Simulation summary

harmonic transition-state theory on RPBE//rev-vdW-DF2 predicts that the reaction Mo((CH3)3CN)2(CH3NCH2)(N(CH3)2)* → Mo((CH3)3CN)2(N(CH3)2)* + CH3NCH2* on Mo(110) (remark: the barrier may be too low, as DFT didn't follow the whole path) has a log10 of the forward rate constant in s⁻¹ (200 °C) of 5.1, a log10 of the forward rate constant in s⁻¹ (300 °C) of 6.4, a log10 of the forward rate constant in s⁻¹ (400 °C) of 7.3 and a log10 of the backward rate constant in s⁻¹ (300 °C, per site at unit coverages) of 0.0. harmonic transition-state theory on rev-vdW-DF2 predicts that the reaction BBB* → B2* + B* on Ru(10-15) (remark: this method missed its lab check on barriers) has a log10 of the forward rate constant in s⁻¹ (200 °C) of 5.9, a log10 of the forward rate constant in s⁻¹ (300 °C) of 7.0, a log10 of the forward rate constant in s⁻¹ (400 °C) of 7.9 and a log10 of the backward rate constant in s⁻¹ (300 °C, per site at unit coverages) of 8.6. harmonic transition-state theory on r2SCAN+rVV10//rev-vdW-DF2 gives the reaction Cu(cyclo[CH2CH2CHCHCH2CHCHCH])(hfac)* → Cu(hfac)* + cyclo[CH2CH2CHCHCH2CHCHCH]* on Cu(111) (hfac: hexafluoroacetylacetonate) (remark: the same calculation in rev-vdW-DF2 missed its lab check on barriers; no saddle, as the path falls straight to the products) a log10 of the forward rate constant in s⁻¹ (200 °C) of 11.2, a log10 of the forward rate constant in s⁻¹ (300 °C) of 11.6, a log10 of the forward rate constant in s⁻¹ (400 °C) of 11.9 and a log10 of the backward rate constant in s⁻¹ (300 °C, per site at unit coverages) of 13.1. harmonic transition-state theory on r2SCAN+rVV10//rev-vdW-DF2 predicts that bond scission in CH$_{3}$C(CH)CH$_{2}$* yielding CH$_{3}$C(CH)CH* + H* on hexagonal MoSi$_{2}$(10$\bar{1}$1) terminated by Si atoms (remark: the same calculation in rev-vdW-DF2 missed its lab check on barriers) has a log10 of the forward rate constant in s⁻¹ (200 °C) of 7.1, a log10 of the forward rate constant in s⁻¹ (300 °C) of 8.1, a log10 of the forward rate constant in s⁻¹ (400 °C) of 8.8 and a log10 of the backward rate constant in s⁻¹ (300 °C, per site at unit coverages) of 3.1.